Calculated properties

- Li, film, in (0001) orientation,, about 15 Å thick, with Mn for the outermost Li: r2SCAN+SOC magnetic moment 1.48 μ_B/atom
- BeCdSe2 in Pna21, (100) surface, 10.1 Å film: TASK theoretical bandgap 3.28 eV
- V5RhPt4 in P4/mmm, (110) surface plane, 7.6 Å film: PBEsol surface energy 3.03 J/m^2
- HfNAt in Pmmn, sheet, 1 layer: r2SCAN+D3(BJ) CBM depth below vacuum 3.74 eV
- NbCoP in P-62m, (10-10) surface plane, 5.2 Å film: PBEsol+DMFT largest paramagnetic-state d-shell local moment at long times 0.412 Bohr magnetons, maximum equal-time d-shell moment 1.808 Bohr magnetons, quasiparticle mass enhancement 1.422
- Sc6Al2N in Fm-3m: N12 formation energy per atom -0.67 eV atom⁻¹
- ordered Zr0.5Ti0.5Fe2Zn20 in F-43m: HSE06 formation energy per atom 0.03 eV atom⁻¹
- CaY4Rh5 in P4/mmm, (110) surface plane, 9.6 Å film: r²SCAN workfunction 3.53 eV
- RuCo2Ni3Al6 in Pmm2: TM (remark: doubtful: it includes the strain energy of another functional's geometry) formation energy per atom -0.64 eV atom⁻¹
- ordered Hg0.5Zn0.5S in I-42d, Ga_Zn center, 1 in 8: PBEsol substitutional energy 0.74 eV
- CoPS in P2_1/c, (110) surface plane, 11.3 Å film: r2SCAN+rVV10 surface energy 2.11 J/m^2
- BaMgAu2Zn in I-4m2, (100) surface plane, 6.5 Å film: LDA mean density of states in a window of roughly ±0.2 eV centred on EF 0.434 states/eV per atom
- Cu2Al in P-3m1, (10-10) surface plane, 10.7 Å film: r2SCAN+D3(BJ)-ATM (remark: doubtful: the cell's symmetry or starting geometry may have kept it from a lower structure) surface energy 2.02 J/m^2
- AgFeS2 in I-42d: r2SCAN+rVV10 largest on-site spin moment 3.473 Bohr magnetons
- Hf2Co2Au in P4/mbm: r²SCAN atomic volume 15.6 Å^3/atom
- Hf2O in Pnnm: vdW-DF-cx mean density of states in a window of roughly ±0.2 eV centred on EF 0.314 states/eV per atom